DFT results

With DFT (r2SCAN), we obtain for magnesium metasilicate (space group R3c) ((0001)-plane biaxial strain: -1.2%) a hole mass (harmonic mean over directions) of 1.737 m_e.
With DFT (r2SCAN), we obtain for Ge5SiN8 (space group R-3m) (-3.6% strain along the [1-100] axis, no transverse cell relaxation) (remark: doubtful) a hole mass (harmonic mean over directions) of 0.983 m_e.